Formula	Space group	System	Theory	Result	experiment
ScNaF4	No. 166	under uniaxial strain of +0.8% in the [0001] direction	WC	calculated bandgap energy 6.11 eV	-
SnPtS4	-	two-dimensional (2D) nanosheet	SCAN	ionisation energy 6.37 eV	-
Ge2BiSbS5	No. 8	under uniaxial strain of -1% in the [001] direction	DFT-r2SCAN	a-axis lattice constant 12.33 angstrom; lattice constant b 5.516 angstrom; unit cell dimension c 8.607 angstrom; mass density 4.737 g cm⁻³; average nearest-neighbour interatomic distance 2.467 angstrom; shortest center-to-vertex distance in the Ge coordination polyhedron 2.349 angstrom	-
Na6MnO4	No. 186	-	DFT-r2SCAN	highest spin moment of any atom 4.340 μB	-
ordered Al0.5In1.5NAs	No. 6	-	DFT-PBEsol	average of the 4 shortest interatomic distances from the N site 2.115 angstrom	-
wurtzite ZnTe	-	-	DFT (LDA)	shear modulus (VRH average) 20.98 GPa; Hill-averaged Young's modulus 55.19 GPa; stiffness matrix element C11 80.17 GPa; stiffness matrix element C12 39.09 GPa; stiffness matrix element C13 28.71 GPa	ZnTe (F-43m): shear modulus 23.5 GPa, Young's modulus 61.1 GPa
Mg3Au	P63/mmc	+0.8% biaxial strain in the (0001) plane	EAM (force field)	strain energy 1.068 meV/atom; mean in-plane stress (negative in compression) 0.924 GPa	-
ordered SnS0.6Te0.4	No. 166	-	vdW-DF-cx	calculated bandgap energy 0.00 eV	-